DFT results

r2SCAN with a full core hole run on amorphous InGaZnO₄ quenched at 3 K/ps, O atom (neighbours Ga at 1.77 Å (which has 3 O), Ga at 1.83 Å (4 O), Zn at 2.08 Å (5 O); 3.12 Å from the defect) at an O vacancy (charge +2; the missing O was bonded to 1 In, 1 Ga and 1 Zn; nearest metals In at 2.1 Å, Ga at 2.4 Å, Zn at 2.7 Å, Ga at 3.6 Å and Ga at 3.7 Å), 1 eV broadening, energies calibrated against the measured ZnO peak (remark: not checked against measurements; a learned potential made the glass; includes a lasting rearrangement of the glass) finished: cross section at the 1st of 5 maxima in the O K-edge NEXAFS spectrum = 0.37 Mb, σ_peak (O K-edge, 2nd of 5 peaks) = 1.04 Mb, maximum cross-section of the 3rd of 5 peaks in the O K-edge absorption spectrum = 0.91 Mb, oxygen K-edge X-ray absorption cross section at peak 4 of 5 = 0.44 Mb, oxygen K-edge X-ray absorption cross section at peak 5 of 5 = 0.41 Mb